r²SCAN+rVV10 predicts that a Zr atom (bonded to 4 Cl, and to F of the surface) of intact adsorbed ZrCl4 on a-SiO2 (4.1 F/nm²) (coverage 0.69 per nm²) (remark: one small patch, and a learned potential made the glass; the surface is metastable, as it has a lower form) has a smallest bond length d(Zr–Cl) of 2.32 Å, a maximum bond distance r_max(Zr–Cl) of 2.35 Å, a distance from adsorbate Zr to the bonded surface F atom of 2.67 Å and a height along the surface normal, measured from the adsorbate-free slab's topmost heavy atom of 0.3 Å.